HSE06+rVV10 on r2SCAN+rVV10 geometries run on one Sb atom on free-standing single-layer h-BN from which one hexagonal ring of six atoms is removed (remark: the same calculation in r2SCAN+rVV10 missed its lab check) finished: E_bind at the most favourable binding site, free-atom reference, positive when bound = 5.00 eV, ΔE_min (ref. adatom on pristine sheet) = -4.83 eV
rev-vdW-DF2 on r2SCAN+rVV10 geometries run on lone H atom on a single substrate-free layer of pristine 2D h-BN (remark: barely checked against measurements) finished: BE at the most stable site (vs. gas-phase atom, positive if bound) = 0.07 eV, energy relative to ½ H2 (at its deepest site) = 2.35 eV
r2SCAN+rVV10 run on single gold atom on free-standing graphene with a divacancy whose 4 rim carbons each carry one H (remark: this method missed its lab check) finished: E_bind at the most favourable binding site, free-atom reference, positive when bound = 0.94 eV, ΔETS for atom permeation, referenced to the gas-phase atom = 1.13 eV, energy at the most stable site relative to bulk Au = 2.87 eV, saddle-point energy for Au permeation through the sheet, relative to bulk Au = 4.95 eV, ΔE_min (ref. adatom on pristine sheet) = -0.44 eV, energy at the through-sheet saddle point with respect to an adatom on the defect-free sheet = 1.64 eV
RPBE on r2SCAN+rVV10 geometries run on one V atom on free-standing graphene with a single C vacancy whose 3 rim atoms are replaced by N (remark: the same calculation in r2SCAN+rVV10 missed its lab check) finished: E_bind at the most favourable binding site, free-atom reference, positive when bound = 5.32 eV, ΔETS for atom permeation, referenced to the gas-phase atom = -2.85 eV, ΔE_min (ref. adatom on pristine sheet) = -4.66 eV, energy at the through-sheet saddle point with respect to an adatom on the defect-free sheet = -2.20 eV
HSE06+rVV10 on r2SCAN+rVV10 geometries run on one Ag atom on free-standing monolayer 1H-WS2 with a vacancy of one W and all its six S neighbours (remark: the same calculation in r2SCAN+rVV10 missed its lab check; the empty opening is metastable) finished: E_bind at the most favourable binding site, free-atom reference, positive when bound = 4.71 eV, ΔE_min (ref. adatom on pristine sheet) = -4.14 eV
PBEsol on rescaled r2SCAN geometries run on Al (Fm-3m), Cu-B pair (Cu on Al's site and interstitial B), 108-site supercell, 3.59 Å apart, sharing 3 host neighbours, B beside 6 Al (remark: not checked against measurements; takes r2SCAN's k-mesh correction, which is too large for this functional; may not be converged with the k-mesh) finished: Eb (positive if bound) = 0.059 eV
PBEsol on rescaled r2SCAN geometries run on cubic molybdenum (Im3̄m), interstitial O paired with Al substituting for Mo, supercell size: 108 sites (remark: not checked against measurements; the interaction reaches far, so further shells and periodic images may matter) finished: binding energy Eb in the most energetically favorable arrangement identified (positive values indicate attraction) = 1.015 eV
RPBE on r2SCAN+rVV10 geometries run on lone aluminum adatom on suspended monolayer 1H-WSe₂ with one W and three of its coordinating Se atoms missing, cut from the upper surface (remark: the same calculation in r2SCAN+rVV10 missed its lab check) finished: E_bind at the most favourable binding site, free-atom reference, positive when bound = 3.69 eV, ΔETS for atom permeation, referenced to the gas-phase atom = -2.04 eV, ΔE_min (ref. adatom on pristine sheet) = -3.31 eV, energy at the through-sheet saddle point with respect to an adatom on the defect-free sheet = -1.66 eV
rev-vdW-DF2 on r2SCAN+rVV10 geometries run on one Cu atom on free-standing graphene with a single C vacancy (remark: the same calculation in r2SCAN+rVV10 missed its lab check) finished: E_bind at the most favourable binding site, free-atom reference, positive when bound = 3.66 eV, ΔETS for atom permeation, referenced to the gas-phase atom = -2.53 eV, ΔE_min (ref. adatom on pristine sheet) = -3.28 eV, energy at the through-sheet saddle point with respect to an adatom on the defect-free sheet = -2.15 eV
r2SCAN+rVV10 run on one scandium atom on a free-standing graphene sheet with a double-vacancy defect (remark: this method missed its lab check) finished: E_bind at the most favourable binding site, free-atom reference, positive when bound = 5.89 eV, ΔETS for atom permeation, referenced to the gas-phase atom = -4.81 eV, energy at the most stable site relative to bulk Sc = -1.69 eV, saddle-point energy for Sc permeation through the sheet, relative to bulk Sc = -0.61 eV, ΔE_min (ref. adatom on pristine sheet) = -4.33 eV, energy at the through-sheet saddle point with respect to an adatom on the defect-free sheet = -3.25 eV
HSE06+rVV10 on r2SCAN+rVV10 geometries run on one Ag atom on suspended graphene with a tetravacancy of one C and its three nearest neighbours, mono-H-terminated at all 6 rim atoms (remark: the same calculation in r2SCAN+rVV10 missed its lab check) finished: E_bind at the most favourable binding site, free-atom reference, positive when bound = 0.69 eV, ΔETS for atom permeation, referenced to the gas-phase atom = 0.42 eV, ΔE_min (ref. adatom on pristine sheet) = -0.52 eV, energy at the through-sheet saddle point with respect to an adatom on the defect-free sheet = 0.60 eV
rev-vdW-DF2 on r2SCAN+rVV10 geometries run on single Ta atom on free-standing ML h-BN with an B-rich 5-7 tilt grain boundary (B-B bonds, misorientation 21.8°) (remark: the same calculation in r2SCAN+rVV10 missed its lab check) finished: E_bind at the most favourable binding site, free-atom reference, positive when bound = 1.99 eV, ΔETS for atom permeation, referenced to the gas-phase atom = 0.07 eV, ΔE_min (ref. adatom on pristine sheet) = -1.32 eV, energy at the through-sheet saddle point with respect to an adatom on the defect-free sheet = 0.73 eV
r2SCAN+rVV10 run on single nickel atom on free-standing graphene with a V6 hexavacancy (one ring) (remark: this method missed its lab check) finished: E_bind at the most favourable binding site, free-atom reference, positive when bound = 6.06 eV, energy at the most stable site relative to bulk Ni = -1.21 eV, ΔE_min (ref. adatom on pristine sheet) = -4.87 eV
PBEsol on rescaled r2SCAN geometries run on cubic copper (Fm3̄m), interstitial H paired with Ag substituting for Cu, 108-site supercell, pair separation 3.12 Å, 3 common host neighbors, H coordinated by 6 Cu (remark: not checked against measurements) finished: Eb (positive if bound) = 0.014 eV
r2SCAN+rVV10 run on lone Rh atom on a substrate-free pristine hexagonal bilayer SiO₂ membrane (remark: this method missed its lab check) finished: E_bind at the most favourable binding site, free-atom reference, positive when bound = 0.81 eV, ΔETS for atom permeation, referenced to the gas-phase atom = -0.51 eV, energy at the most stable site relative to bulk Rh = 4.97 eV, saddle-point energy for Rh permeation through the sheet, relative to bulk Rh = 5.28 eV
r2SCAN+rVV10 on rev-vdW-DF2 geometries run on one K atom on a perfect, vacancy-free 1H-NbS₂ ML sheet (freestanding) (remark: this method missed its lab check; noisy, as this method makes the sheet falsely magnetic) finished: E_bind at the most favourable binding site, free-atom reference, positive when bound = 3.64 eV, ΔETS for atom permeation, referenced to the gas-phase atom = 4.50 eV
rev-vdW-DF2 on r2SCAN+rVV10 geometries run on one Na atom on free-standing monolayer h-BN with a single B vacancy whose 3 rim atoms are replaced by O (remark: the same calculation in r2SCAN+rVV10 missed its lab check) finished: E_bind at the most favourable binding site, free-atom reference, positive when bound = 0.41 eV, ΔETS for atom permeation, referenced to the gas-phase atom = 3.00 eV, ΔE_min (ref. adatom on pristine sheet) = -0.26 eV, energy at the through-sheet saddle point with respect to an adatom on the defect-free sheet = 3.15 eV
rev-vdW-DF2 on r2SCAN+rVV10 geometries run on one Cu adatom on free-standing monolayer 1T-PtSe₂ with one Pt vacancy (remark: the same calculation in r2SCAN+rVV10 missed its lab check; a much deeper state that heals the lattice may be missing; a lower state that displaces an atom of the sheet isn't counted) finished: E_bind at the most favourable binding site, free-atom reference, positive when bound = 3.01 eV, ΔE_min (ref. adatom on pristine sheet) = -1.28 eV
RPBE on r2SCAN+rVV10 geometries run on single Li adatom on free-standing monolayer h-BN with one B monovacancy under 6% biaxial tensile strain (remark: the same calculation in r2SCAN+rVV10 missed its lab check) finished: E_bind at the most favourable binding site, free-atom reference, positive when bound = 4.75 eV, ΔETS for atom permeation, referenced to the gas-phase atom = -4.09 eV, ΔE_min (ref. adatom on pristine sheet) = -4.79 eV, energy at the through-sheet saddle point with respect to an adatom on the defect-free sheet = -4.13 eV
rev-vdW-DF2 on r2SCAN+rVV10 geometries run on ruthenium adatom on freestanding polycrystalline-type graphene with a 21.8° tilt grain boundary of pentagon-heptagon (5-7) dislocations (remark: the same calculation in r2SCAN+rVV10 missed its lab check) finished: E_bind at the most favourable binding site, free-atom reference, positive when bound = 1.99 eV, ΔETS for atom permeation, referenced to the gas-phase atom = 2.13 eV, ΔE_min (ref. adatom on pristine sheet) = -0.16 eV, energy at the through-sheet saddle point with respect to an adatom on the defect-free sheet = 3.95 eV
HSE06+rVV10 on r2SCAN+rVV10 geometries run on one Ir adatom on free-standing monolayer 1H-MoS₂ with a 21.8° pentagon/heptagon tilt grain boundary (Mo-Mo bonded) (remark: the same calculation in r2SCAN+rVV10 missed its lab check) finished: E_bind at the most favourable binding site, free-atom reference, positive when bound = 6.59 eV, ΔETS for atom permeation, referenced to the gas-phase atom = -5.46 eV, ΔE_min (ref. adatom on pristine sheet) = -3.56 eV, energy at the through-sheet saddle point with respect to an adatom on the defect-free sheet = -2.43 eV
HSE06+rVV10 on r2SCAN+rVV10 geometries run on one Cs atom on free-standing monolayer h-BN with a six-atom hole (one ring) whose 6 rim atoms each carry one H (remark: the same calculation in r2SCAN+rVV10 missed its lab check) finished: E_bind at the most favourable binding site, free-atom reference, positive when bound = 0.26 eV, ΔETS for atom permeation, referenced to the gas-phase atom = 2.54 eV, ΔE_min (ref. adatom on pristine sheet) = 0.02 eV, energy at the through-sheet saddle point with respect to an adatom on the defect-free sheet = 2.83 eV
rev-vdW-DF2 run on single Sn atom on freestanding 1H-NbS₂ monolayer with one S vacancy in the top S layer (remark: the same calculation in r2SCAN+rVV10 missed its lab check) finished: E_bind at the most favourable binding site, free-atom reference, positive when bound = 3.63 eV, ΔETS for atom permeation, referenced to the gas-phase atom = 0.52 eV, energy at the most stable site relative to bulk Sn = -0.33 eV, saddle-point energy for Sn permeation through the sheet, relative to bulk Sn = 3.81 eV, ΔE_min (ref. adatom on pristine sheet) = 0.62 eV, energy at the through-sheet saddle point with respect to an adatom on the defect-free sheet = 4.77 eV
HSE06+rVV10 on r2SCAN+rVV10 geometries run on one Ag atom on a perfect, vacancy-free 1H-MoSe₂ ML sheet (freestanding) (remark: the same calculation in r2SCAN+rVV10 missed its lab check) finished: E_bind at the most favourable binding site, free-atom reference, positive when bound = 0.73 eV, ΔETS for atom permeation, referenced to the gas-phase atom = 3.04 eV